DFT results

Calculations on the neutral Ga_In defect (site 2 of 3) in As7Ga4In3 [Cm] (42-atom supercell) with HSE06 yield a theoretical largest eigenvalue gap in the neighborhood of the Fermi level of 0.260 eV and a theoretical E_gap (HOMO-LUMO) of 0.260 eV.
Calculations on Ge substituting for P (site 4 of 4) in Cu4SnP10 [R3m] (10% Ge) with r2SCAN+rVV10 yield a theoretical largest eigenvalue gap in the neighborhood of the Fermi level of 0.219 eV and a theoretical E_gap (HOMO-LUMO) of 0.000 eV.
With HSE06, we obtain for MgPb2SeTe2 [P3m1] a theoretical largest eigenvalue gap in the neighborhood of the Fermi level of 0.781 eV and a theoretical E_gap (HOMO-LUMO) of 0.781 eV.
Calculations on Bi substituting for Te in Be4Te3Se [P-43m] (1 in 12) with r2SCAN yield a theoretical largest eigenvalue gap in the neighborhood of the Fermi level of 1.692 eV and a theoretical E_gap (HOMO-LUMO) of 0.000 eV.
With PBE+D3, we obtain for a neutral F interstitial in KAlF4 [P4/mbm] (24-atom cell) a theoretical largest eigenvalue gap in the neighborhood of the Fermi level of 5.715 eV and a theoretical E_gap (HOMO-LUMO) of 1.429 eV.
Calculations on the neutral V_Ta defect in K3NbO9Ta2 [P-3m1] (30-atom supercell) with PBE (remark: doubtful) yield a theoretical largest eigenvalue gap in the neighborhood of the Fermi level of 1.340 eV.
Calculations on TiS2 (titanium disulfide) [I41/amd] with PBEsol0 (remark: doubtful: the step to a band edge, which was taken from another method's bands, may not hold here) yield a theoretical largest eigenvalue gap in the neighborhood of the Fermi level of 0.562 eV and a theoretical E_gap (HOMO-LUMO) of 0.562 eV. When TiS2 (C6 (CdI2 type), P-3m1) is measured, the optical gap is 0.7 eV (298 K, near-stoichiometric, slightly Ti-rich).
With PBEsol, we obtain for the neutral V_P defect (next to 1 Al, 2 Ga and 1 In) in AlGa2In2P5 [Cm] (30-atom supercell) a theoretical largest eigenvalue gap in the neighborhood of the Fermi level of 0.550 eV and a theoretical E_gap (HOMO-LUMO) of 0.000 eV.
With PBE0, we obtain for Al4GaP5 [Cm] a theoretical largest eigenvalue gap in the neighborhood of the Fermi level of 2.984 eV and a theoretical E_gap (HOMO-LUMO) of 2.984 eV.
Calculations on AlN4Sc2Y [C2/m] (biaxially strained by +1% in the (100) plane, i.e. {0001} in hexagonal notation) with PBEsol yield a theoretical largest eigenvalue gap in the neighborhood of the Fermi level of 0.380 eV and a theoretical E_gap (HOMO-LUMO) of 0.380 eV.
Calculations on the neutral Si_Ge defect (next to 2 Ge and 2 Si) in Ge2Si [Imma] (30-atom supercell) with PBE yield a theoretical largest eigenvalue gap in the neighborhood of the Fermi level of 0.445 eV and a theoretical E_gap (HOMO-LUMO) of 0.445 eV.
Calculations on ZnTlGaO4 [R3m] with HSE06@PBE yield a theoretical largest eigenvalue gap in the neighborhood of the Fermi level of 2.015 eV and a theoretical E_gap (HOMO-LUMO) of 2.015 eV.